Simulation summary

Within PBEsol, WLi<sub>2</sub>O<sub>4</sub> (Fd-3m) (+2.4% biaxial strain in the (001) plane) is found to have a density of 5.648 g/cm³, a mean distance to the nearest neighbour of 1.875 Å, a shortest distance from O to its first shell of neighbours of 1.797 Å, a longest distance from O to its first shell of neighbours of 1.797 Å and a strain normal to the (001) plane of -2.254 %.